Computed values

[r2SCAN + SOC] triclinic Sr3TeO6 (P-1): bandgap (r2SCAN, SOC included) = 4.07 eV
[r2SCAN + SOC] cubic Fr2LaAgBr6 (Fm-3m): bandgap (r2SCAN, SOC included) = 3.61 eV
[r2SCAN + SOC] monoclinic K2Tl2CdF6 (C2/m): bandgap (r2SCAN, SOC included) = 3.85 eV
[r2SCAN + SOC] tetragonal CsRb2GeF7 (P4/mbm): bandgap (r2SCAN, SOC included) = 5.46 eV
[r2SCAN + SOC] orthorhombic InCl2 (Pnna): bandgap (r2SCAN, SOC included) = 2.80 eV
[r2SCAN + SOC] triclinic C16H12N2O4PbS (P-1): bandgap (r2SCAN, SOC included) = 2.17 eV
[r2SCAN + SOC] half-Heusler FeZrTe: bandgap (r2SCAN, SOC included) = 1.35 eV
[r2SCAN + SOC] tetragonal RbAgMg2F6 (P4/mmm): bandgap (r2SCAN, SOC included) = 3.68 eV
[r2SCAN + SOC] trigonal Ba3PbTa2O9 (P-3m1): bandgap (r2SCAN, SOC included) = 2.73 eV
[r2SCAN + SOC] trigonal KTlMo2O8 (P-3m1): bandgap (r2SCAN, SOC included) = 3.65 eV
[r2SCAN + SOC] orthorhombic LaBiSe3 (Pnma): bandgap (r2SCAN, SOC included) = 1.00 eV
[r2SCAN + SOC] cubic ordered CsSn0.25Ge0.75Br3 (Im-3m): bandgap (r2SCAN, SOC included) = 0.28 eV
[r2SCAN + SOC] C12H16Cl2N2O (P-1): bandgap (r2SCAN, SOC included) = 2.46 eV
[r2SCAN + SOC] monoclinic CuMg2InSe4 (Cm): bandgap (r2SCAN, SOC included) = 0.27 eV
[r2SCAN + SOC] monoclinic Ca2(O2)F2 (C2/m): bandgap (r2SCAN, SOC included) = 4.23 eV
[r2SCAN + SOC] behoite (Be(OH)2): bandgap (r2SCAN, SOC included) = 6.21 eV